Simulation summary

Task: estimate the r2SCAN+rVV10 result for Ta2VSe6 (C2/m).
Answer: formation energy -0.9 eV/atom

Task: estimate the DFT (r2SCAN) result for a (103) slab of ThFe2Si2 (thorium iron silicide) (I4/mmm, #139).
Answer: E_vac − E_F 3.9 eV

Task: estimate the r2SCAN+U result for Li2Mn2Si4O11(011) (P-1, #2).
Answer: IP 4.0 eV

Q: What does RPA, on RPBE's structures give for a (102) slab of Mn-Rh-Al compound MnRhAl2 (P4/mmm, #123)?
A: The RPA adsorption energy of H is -0.41 eV.